Computed values

Q: What does DFT (r2SCAN) give for HfMn₄Ga intermetallic (space group F-43m) (remark: doubtful: the cell may not be fully relaxed)?
A: The lattice parameter a is 6.796 Å.

Q: What does PBEsol+DMFT give for the (101) facet of vanadium sulfide (V₅S₄) (space group I4/m) (5.9 Å film)?
A: The highest long-lived on-site d-electron moment in the paramagnetic (PM) phase is 0.654 μ_B, the largest instantaneous d-electron local moment is 2.036 μ_B and the effective mass enhancement is 1.510.